In the lab, CdSiP2 (chalcopyrite, I-42d) at ambient pressure shows a smallest direct gap of 2.71 eV (90 K, thermoreflectance). Within evGW0@r²SCAN, chalcopyrite CdSiP2 (at 1 GPa) is found to have a calculated smallest valence-to-conduction band gap at the same k-point of 1.910 eV.
Within GGA-PBEsol, CuAu-ordered InGaP2 (P-4m2, No. 115) (uniaxial [001] strain of +1%, laterally clamped) is found to have a strain-induced change in total energy of 0.766 meV atom⁻¹ and a uniaxial tensile stress (negative in compression) of 1.119 GPa.